First-principles data

Mg$_{2}$VO$_{3}$ (Pmma) by the RPA on the spins' coupling (on r2SCAN+U's orbitals) -> energy of antiparallel relative to parallel spins in the random phase approximation -318 meV per magnetic atom
Al$_{4}$GeC$_{2}$ (C2/m) by r²SCAN -> average volume per atom 16.4 A^3/atom
Sr$_{2}$La$_{2}$Mn$_{3}$AlSi$_{4}$B$_{12}$(1 0 0) (C2) by r²SCAN -> γ$_{surf}$ 1.56 J/m2
SrBiCrTcO$_{6}$ (R3) by r²SCAN -> mass density 7.41 g/cc, ΔE vs. competing phases 27 meV/atom, cohesive energy 5.20 eV per atom
Hf$_{2}$Sn$_{4}$Ta$_{2}$O$_{13}$ (P1) by r²SCAN -> total magnetic moment per atom 0.00 μB per atom
SiO(NO$_{3}$)$_{2}$ (Fmmm) by r2SCAN+rVV10 -> average volume per atom 14.7 A^3/atom
Fe4Al3 (I4/mmm) by r²SCAN -> total magnetic moment per atom 0.00 μB per atom
Mg3MnCoNi (F-43m) by r²SCAN -> enthalpy of formation -0.07 eV per atom